DFT results

Crystal	Symmetry	Functional	Result	expt.
Fe3Ni8	C2/m	DFT (r2SCAN)	density 8.86 g/cm³; energy above competing phases 33 meV/atom; cohesive energy 4.74 eV/atom; states at Fermi level 0.81 per eV per atom	-
Ta$_3$B$_4$	Immm	DFT (r2SCAN)	density 13.47 g/cm³; energy above competing phases 0 meV/atom; states at Fermi level 0.24 per eV per atom	density 13.6 g/cm³ (given as specific gravity)
lanthanum ditelluride (LaTe$_2$)	Pma2	r²SCAN+rVV10	density 6.81 g/cm³; energy above competing phases -11 meV/atom; cohesive energy 4.72 eV/atom; states at Fermi level 0.09 per eV per atom	LaTe2 (Fe2As structure, P4/nmm): density 6.82 g/cm³
NaNdFeWO$_6$	P2$_1$	r²SCAN+U	density 6.89 g/cm³; energy above competing phases -14 meV/atom	-
sulvanite Cu$_3$NbTe$_4$	P-43m	DFT (r2SCAN)	density 6.23 g/cm³; energy above competing phases -102 meV/atom; cohesive energy 3.76 eV/atom	-
Zr$_2$NiAs	P2$_1$/m	DFT (r2SCAN)	density 7.44 g/cm³; energy above competing phases -15 meV/atom; cohesive energy 5.66 eV/atom; states at Fermi level 0.62 per eV per atom	-
Mg$_2$InSn$_3$	Cmmm	DFT (r2SCAN)	density 5.84 g/cm³; energy above competing phases 128 meV/atom; cohesive energy 2.60 eV/atom; states at Fermi level 0.41 per eV per atom	-
Li$_2$In$_2$Sn	P-3m1	r²SCAN+rVV10	density 5.66 g/cm³; energy above competing phases 91 meV/atom; cohesive energy 2.63 eV/atom; states at Fermi level 0.32 per eV per atom	-
Ti3TaC4	Cmmm	DFT (r2SCAN)	density 7.44 g/cm³; energy above competing phases 3 meV/atom; cohesive energy 7.51 eV/atom; states at Fermi level 0.21 per eV per atom	-
AgIn$_2$AsSe$_2$	I-4m2	r²SCAN+rVV10	density 5.68 g/cm³; energy above competing phases 15 meV/atom; cohesive energy 3.26 eV/atom	-
Ba$_3$Ge$_2$B$_6$O$_{16}$	P-1	DFT (r2SCAN)	density 4.54 g/cm³; energy above competing phases -14 meV/atom; cohesive energy 6.26 eV/atom	-
pyrite-type rhodium diselenide	Pa-3	DFT (r2SCAN)	density 7.83 g/cm³; energy above competing phases 62 meV/atom; cohesive energy 3.95 eV/atom; states at Fermi level 0.74 per eV per atom	density 8.03 g/cm³ (pyrite, powder, experimental density)
ordered CuIn$_{0.5}$Al$_{0.5}$Te$_2$	I-4	r²SCAN+rVV10	density 5.70 g/cm³; energy above competing phases 2 meV/atom; cohesive energy 3.45 eV/atom	-
Ca$_4$Rh$_3$C$_5$	C2/m	DFT (r2SCAN)	density 4.33 g/cm³; energy above competing phases 39 meV/atom; cohesive energy 5.51 eV/atom; states at Fermi level 0.29 per eV per atom	-
KDyCdTe$_3$	Cmcm	r²SCAN+rVV10	density 5.74 g/cm³; energy above competing phases 23 meV/atom	-
Ru$_3$GaGe$_2$	P-3m1	DFT (r2SCAN)	density 10.61 g/cm³; energy above competing phases 4 meV/atom; cohesive energy 5.20 eV/atom; states at Fermi level 0.26 per eV per atom	-
ZnBe2Te3	Cc	r²SCAN+rVV10	density 5.34 g/cm³; energy above competing phases 9 meV/atom; cohesive energy 3.30 eV/atom	-
CaY$_2$O$_4$	Fd-3m	DFT (r2SCAN)	density 4.23 g/cm³; energy above competing phases 57 meV/atom; cohesive energy 6.73 eV/atom	-
KCdSb	P4/nmm	r²SCAN+rVV10	density 4.82 g/cm³; energy above competing phases 6 meV/atom; cohesive energy 2.20 eV/atom	-
MnPt$_5$	P4/mmm	DFT (r2SCAN)	density 18.91 g/cm³; energy above competing phases 10 meV/atom; cohesive energy 5.62 eV/atom; states at Fermi level 0.78 per eV per atom	-
Ag$_2$MgGeO$_4$	I-4	DFT (r2SCAN)	density 5.70 g/cm³; energy above competing phases 42 meV/atom; cohesive energy 4.32 eV/atom	-
Ti2Ge3Si	C2221	DFT (r2SCAN)	density 6.16 g/cm³; energy above competing phases 77 meV/atom; cohesive energy 4.69 eV/atom; states at Fermi level 0.35 per eV per atom	-
KLiS	P4/nmm	r²SCAN+rVV10	density 2.04 g/cm³; energy above competing phases -51 meV/atom; cohesive energy 3.32 eV/atom	-
AgCuMgSiS4	Pc	DFT (r2SCAN)	density 3.64 g/cm³; energy above competing phases 22 meV/atom; cohesive energy 3.93 eV/atom	-